DFT results

(Mg, Ta) co-doped monoclinic ZrO$_{2}$ (P21/c) with 3.12% Mg and 6.25% Ta on the cation sites, 0 GPa, Zr$_{29}$Ta$_{2}$MgO$_{64}$ quasirandom supercell, single configuration | DFT-LDA (remark: not checked against measurements) | short lattice constant of the pseudocubic cell: 5.068 Å | middle pseudocubic lattice parameter: 5.166 Å | length of the longest pseudocubic cell edge: 5.229 Å